Simulation summary

IrRhAl2 [Fm-3m], (110) surface, 10.5 Å film
functional: r²SCAN
mean NN distance: 2.535 Å
geometric slab thickness excluding atomic radii: 8.617 Å
minimum interatomic distance: 2.485 Å

lithium hexafluorogermanate [P4₂/mnm], (0 0 1) slab, d_slab = 8.8 Å
functional: HSE06
surface energy γ: 0.27 J m⁻²